{"compound": "Sb2Te3", "system": "freestanding sheet, biaxially strained in plane by +1%", "method": "HSE", "IP [eV]": 5.38}
{"compound": "La2SSe2", "system": "sheet", "method": "GGA-PBE", "IP [eV]": 6.79}
{"compound": "AuHO2", "system": "sheet, +1.5% uniaxial strain along a shortest lattice vector", "method": "GGA-PBEsol", "remark": "doubtful", "IP [eV]": 6.44}
{"compound": "MoS2", "system": "freestanding sheet, biaxially strained in plane by -2.4%", "method": "HSE06@PBE", "IP [eV]": 5.97}
{"compound": "Bi2MgSe4", "system": "freestanding sheet, in the unit cell of MgIn2Se4", "method": "r²SCAN", "IP [eV]": 5.08}
{"compound": "MoW2S5Se", "system": "freestanding sheet", "method": "WC", "remark": "doubtful", "IP [eV]": 5.87}
{"compound": "SnS2", "system": "freestanding sheet", "method": "r²SCAN", "IP [eV]": 7.12}
{"compound": "MoWSe4", "system": "freestanding sheet, biaxially strained in plane by -0.8%", "method": "r²SCAN", "IP [eV]": 5.39}
{"compound": "Ge2AsP", "system": "sheet", "method": "GGA-PBE", "remark": "doubtful", "IP [eV]": 5.35}
{"compound": "KBr", "system": "freestanding sheet", "method": "LDA", "IP [eV]": 5.94}
{"compound": "WS2", "system": "freestanding sheet, biaxially strained in plane by +4.8%", "method": "LDA", "IP [eV]": 5.72}
{"compound": "MoWS4", "system": "freestanding sheet, uniaxial strain ε_xx = +2%, x ∥ shortest lattice vector", "method": "revPBE", "IP [eV]": 5.75}
{"compound": "BO2N", "system": "freestanding sheet", "method": "rev-vdW-DF2", "remark": "doubtful", "IP [eV]": 7.82}
{"compound": "MoSSe", "system": "freestanding sheet, uniaxial ΔL/L_0 = +1.6% along the in-plane direction orthogonal to a shortest lattice vector", "method": "GGA-PBE", "remark": "doubtful", "IP [eV]": 5.99}
{"compound": "GeSb2Se4", "system": "freestanding sheet", "method": "r²SCAN", "remark": "doubtful", "IP [eV]": 4.96}
{"compound": "HfPtS4", "system": "sheet, +1.5% biaxial strain in its plane", "method": "HSE03", "IP [eV]": 6.52}
{"compound": "ZrHf2S6", "system": "freestanding sheet, biaxially strained in plane by +0.75%", "method": "GGA-PBE", "IP [eV]": 6.41}
{"compound": "ScTeCl", "system": "freestanding sheet, uniaxial strain ε_xx = +1%, x ∥ shortest lattice vector", "method": "LDA", "IP [eV]": 7.02}
{"compound": "Ge2SSe", "system": "freestanding sheet, biaxially strained in plane by +4%", "method": "WC", "IP [eV]": 5.10}
{"compound": "CrPS4", "system": "freestanding sheet, biaxially strained in plane by -1%", "method": "GGA-PBE", "IP [eV]": 5.72}
{"compound": "Mo2SSe3", "system": "sheet, +4% uniaxial strain along a shortest lattice vector, other dimensions held", "method": "RPBE", "remark": "doubtful", "IP [eV]": 5.19}
{"compound": "BiSbCl6", "system": "freestanding sheet", "method": "LAK", "IP [eV]": 7.36}
{"compound": "GeSSe", "system": "freestanding sheet, biaxially strained in plane by +1.5%", "method": "HSE", "remark": "doubtful", "IP [eV]": 6.73}
{"compound": "Ga5InTe6", "system": "freestanding sheet, biaxially strained in plane by -1.2%", "method": "r²SCAN", "IP [eV]": 5.17}